First-principles data

We ran GGA-PBEsol on Sc3Ga [Pm-3m, #221] and found that its lowest optical phonon at the zone centre (negative if imaginary) is 148.2 cm⁻¹ and its electrons' mean free path at 300 K is 1.871 nm.